Computed values

| crystal | space group | system | functional | remark | volume [Å³/atom] |
|---|---|---|---|---|---|
| K$_{2}$LiNbO$_{4}$ | I$\bar{4}$ | - | MACE-MPA-0 (machine-learned potential) | doubtful: it relaxed to a cell whose proportions differ from the given one's by over 8% | 18 |
| Pd$_{2}$AgZn | Fm$\bar{3}$m | 16 GPa | BEEF-vdW | - | 14 |
| GaAl$_{3}$P$_{2}$NAs | Pm | - | r²SCAN | - | 18 |
| ScAlTa$_{2}$O$_{8}$ | Imm2 | - | HSE | - | 11 |